When Ir<sub>5</sub>Ta in C2/m, monoclinic is calculated with MACE-MPA-0 (machine-learned potential), the frequency of the lowest Γ-point optical mode (negative values denote imaginary frequencies) is 95.66 cm-1.
We ran r2SCAN on Rh5Pb in R32 and found that its frequency of the lowest Γ-point optical mode (negative values denote imaginary frequencies) is 30.91 cm-1.
We ran PBEsol on Bi<sub>4</sub>RuMn in P2/m, monoclinic (remark: not the ground state) and found that its frequency of the lowest Γ-point optical mode (negative values denote imaginary frequencies) is 49.06 cm-1.
When β-copper mercury iodide in I-42m, tetragonal (-3% uniaxial strain along [001]) is calculated with HSE06, the frequency of the lowest Γ-point optical mode (negative values denote imaginary frequencies) is 39.19 cm-1.
When PbVZr in I4/mmm, tetragonal (on the lattice of ZrVSb) is calculated with PBEsol, the frequency of the lowest Γ-point optical mode (negative values denote imaginary frequencies) is 68.74 cm-1.
We ran r2SCAN on Sn<sub>2</sub>Mn<sub>2</sub>Y in I4/mmm, tetragonal (remark: not the ground state) and found that its frequency of the lowest Γ-point optical mode (negative values denote imaginary frequencies) is 65.96 cm-1.
When Si<sub>3</sub>CSn<sub>2</sub> in Imm2, orthorhombic is calculated with HSE06, the frequency of the lowest Γ-point optical mode (negative values denote imaginary frequencies) is 63.71 cm-1.
When LiNaRb<sub>2</sub>S<sub>2</sub> in P-4m2, tetragonal is calculated with PBEsol, the frequency of the lowest Γ-point optical mode (negative values denote imaginary frequencies) is 65.93 cm-1, the directionally averaged lattice thermal conductivity κ<sub>L</sub> at 300 K is 1.036 W/(m·K), the κ<sub>L</sub> perpendicular to c at 300 K is 1.067 W/(m·K), the phonon thermal conductivity along the c-axis at 300 K is 0.974 W/(m·K), the orientation-averaged phonon thermal conductivity at 300 K for isotopically pure material is 1.038 W/(m·K) and the orientationally averaged electronic relative permittivity ε<sub>r</sub>,∞ is 3.754.
When rubidium tellurate in I4/mmm, tetragonal is calculated with r2SCAN, the frequency of the lowest Γ-point optical mode (negative values denote imaginary frequencies) is 98.44 cm-1, the orientationally averaged electronic relative permittivity ε<sub>r</sub>,∞ is 3.420, the polarization-averaged long-wavelength refractive index is 1.849 and the birefringence (n<sub>e</sub> − n<sub>o</sub>) is -0.149.
When GaCuRhCa<sub>2</sub> in Imm2, orthorhombic (at 1.5 GPa) is calculated with PET-OMat-S (machine-learned potential), the frequency of the lowest Γ-point optical mode (negative values denote imaginary frequencies) is 101.9 cm-1.
We ran r2SCAN on B<sub>7</sub>P<sub>2</sub>As<sub>3</sub>Sb<sub>2</sub> in R3m, rhombohedral (+3.6% biaxial strain in the (11-20) plane) and found that its frequency of the lowest Γ-point optical mode (negative values denote imaginary frequencies) is 64.15 cm-1.
We ran PBEsol on 2H-gold (+1% uniaxial strain along [11-20], other dimensions held) and found that its frequency of the lowest Γ-point optical mode (negative values denote imaginary frequencies) is 37.44 cm-1.
When Sn<sub>4</sub>Cu<sub>2</sub>In in R-3m, rhombohedral (-2% biaxial strain in the (11-20) plane) is calculated with r2SCAN, the frequency of the lowest Γ-point optical mode (negative values denote imaginary frequencies) is 53.99 cm-1.
When Ga<sub>2</sub>Cu<sub>2</sub>Zr in I4/mmm, tetragonal is calculated with MACE-MPA-0 (machine-learned potential), the frequency of the lowest Γ-point optical mode (negative values denote imaginary frequencies) is 78.82 cm-1.
We ran HSE06 on β-MnNi (+3% uniaxial strain along [001]) and found that its frequency of the lowest Γ-point optical mode (negative values denote imaginary frequencies) is 250.0 cm-1.
We ran r2SCAN on AlGa<sub>3</sub>PSb<sub>3</sub> in R3m, rhombohedral and found that its frequency of the lowest Γ-point optical mode (negative values denote imaginary frequencies) is 41.91 cm-1.